Simulation summary

one lithium atom on an unsupported, defect-free monolayer of 1H-WS2 / rev-vdW-DF2 on r2SCAN+rVV10 geometries (remark: not checked against measurements) / through-sheet diffusion barrier from where the atom lands 4.75 eV